Computed values

When monoclinic Fe₂P₄RhRu (No. 6) is calculated with r²SCAN+SOC, the calculated band gap is 0.00 eV. When orthorhombic Ag₆Au₅Cu (No. 71) is calculated with DFT-PBEsol, the lowest optical phonon at the zone centre (negative if imaginary) is 53.13 cm⁻¹.